formula & symmetry & case & method & result \\
\hline
I4 Mg1 V1 & No. 10 & - & vdW-DF-cx & formation energy -1.34 eV per atom \\
β-acetonitrile (methyl cyanide) & No. 36 & - & HSE12 & calculated smallest direct gap 8.880 eV; hole mass (harmonic mean over directions) 2.004 m_e \\
Cs3Li3As2 & R-3m & - & HSE06 hybrid DFT & calculated band gap 1.68 eV \\
C10 Mn2 O10 & No. 15 & on the lattice of C10O10Tc2 & HSE12s & calculated band gap 3.76 eV \\